{"compound": "monoclinic Nd5Tc2O12 (neodymium technetium oxide)", "space_group": "C2/m, no. 12", "method": "r²SCAN shifted to the HSE06 gap", "n(589 nm) at 4° from the b axis": 2.06, "n(589 nm) at 6° from c": 2.16, "refractive index at 589 nm nearly parallel to a*": 2.36}
{"compound": "tetragonal Ca2PtZn4Ge3 (calcium platinum zinc germanide)", "space_group": "P-4m2, no. 115", "method": "r2SCAN", "real part of the dielectric function at 633 nm": 9.1, "imaginary permittivity ε″ at 633 nm": 19}
{"compound": "AsTeSe2", "space_group": "P1", "method": "r²SCAN+rVV10", "elastic modulus c44 [GPa]": 10.5, "elastic modulus c55 [GPa]": 9.7, "elastic modulus c66 [GPa]": 5.4, "elastic modulus c14 [GPa]": -0.3, "elastic modulus c15 [GPa]": 0.6, "elastic modulus c16 [GPa]": 0.3}
{"compound": "orthorhombic Ti-W-Mn compound Ti5WMn6", "space_group": "Cmmm, no. 65", "method": "r2SCAN", "shortest W–Mn bond length [Å]": 2.56, "shortest Ti–Mn bond length [Å]": 2.57}